Q: What does PBEsol on HSE06 geometries give for a Ru-on-Ti substitution in rutile TiO2 (charge +2, spin 1, about C2 symmetry, nucleus: Ti with 6 O at 1.83 to 2.12 Å, 3.04 Å from the atom with the most spin, mean of 2 alike) (remark: hardly checked against measurements for such a metal)?
A: The A_iso(⁴⁷Ti) is -5.46 MHz and the ⁴⁷Ti anisotropic hyperfine coupling b (A∥ = a + 2b) is -0.87 MHz.

Q: What does HSE give for Ti on Hf's site next to interstitial H in HfO2 [Pca21] (charge +2, spin 1/2, about C1 symmetry, nucleus: Ti with 7 O at 1.89 to 2.43 Å and 1 H at 2.33 Å, part of the defect, 2.07 Å from the atom with the most spin) (remark: transition-metal guests' couplings missed their lab check; much of the isotropic part may be the PAW potential's error; the electron may be partly the host's own; the orbital term is left out, and may be large)?
A: The A_iso(⁴⁷Ti) is 4.69 MHz.

Task: estimate the DD-PBE0 on HSE06 geometries result for a Mn-on-Ti substitution in tetragonal SrTiO3 [I4/mcm] (charge -1, spin 2, about C1 symmetry, nucleus: Ti with 6 O at 1.80 to 2.05 Å, 3.89 Å from the atom with the most spin) (remark: hardly checked against measurements for such a metal; some of the distortion may be the host's own).
Answer: A_iso(⁴⁷Ti) -0.86 MHz and ⁴⁷Ti anisotropic hyperfine coupling b (A∥ = a + 2b) -0.22 MHz